When triclinic Ba4SnPb3S8 [P1] is calculated with r²SCAN, the mean distance from Pb to its 3 nearest neighbours is 2.748 Å.